Cu on Ta's site in amorphous TaC, mean over sites by RPBE on r2SCAN geometries (remark: not checked against measurements; a learned potential made the glass; only 1 site gave a value; sites were chosen for an easy hop of the host's atom) -> barrier to hop into a neighbouring Ta vacancy 1.02 eV
Au_Ta substitutional defect in amorphous Ta2N, arithmetic mean over sites by RPBE on r2SCAN geometries (remark: not checked against measurements; a learned potential made the glass; only 2 sites gave a value; sites were chosen for an easy hop of the host's atom) -> barrier to hop into a neighbouring Ta vacancy 0.21 eV
Sn on Ta's site in amorphous TaN, mean over sites by PBEsol on r2SCAN geometries (remark: not checked against measurements; a learned potential made the glass; some hops don't start from their lowest state; only 2 sites gave a value; sites were chosen for an easy hop of the host's atom) -> barrier to hop into a neighbouring Ta vacancy 1.39 eV
Cu_Ta substitutional defect in amorphous Ta39Al14N47, arithmetic mean over sites by r2SCAN meta-GGA (remark: not checked against measurements; a learned potential made the glass; sites were chosen for an easy hop of the host's atom) -> barrier to hop into a neighbouring Ta vacancy 0.32 eV
Cu on Ta's site in amorphous Ru37Ta37N26, mean over sites by RPBE on r2SCAN geometries (remark: not checked against measurements; a learned potential made the glass; some hops don't start from their lowest state; only 2 sites gave a value; sites were chosen for an easy hop of the host's atom) -> barrier to hop into a neighbouring Ta vacancy 0.30 eV
La on Ta's site in amorphous TaN, mean over sites by r2SCAN meta-GGA (remark: not checked against measurements; a learned potential made the glass; other atoms move most in some hops; some hops don't start from their lowest state; sites were chosen for an easy hop of the host's atom) -> barrier to hop into a neighbouring Ta vacancy 0.10 eV
Mo on Ta's site in amorphous TaN, mean over sites by RPBE on r2SCAN geometries (remark: not checked against measurements; a learned potential made the glass; other atoms move most in some hops; some hops don't start from their lowest state; the electronic state varies in some hops; sites were chosen for an easy hop of the host's atom) -> barrier to hop into a neighbouring Ta vacancy 1.04 eV
Cu_Ta substitutional defect in amorphous Ta2N, arithmetic mean over sites by r2SCAN meta-GGA (remark: not checked against measurements; a learned potential made the glass; only 1 site gave a value; sites were chosen for an easy hop of the host's atom) -> barrier to hop into a neighbouring Ta vacancy 0.27 eV
Zr on Ta's site in amorphous TaN, mean over sites by PBEsol on r2SCAN geometries (remark: not checked against measurements; a learned potential made the glass; some hops don't start from their lowest state; sites were chosen for an easy hop of the host's atom) -> barrier to hop into a neighbouring Ta vacancy 0.96 eV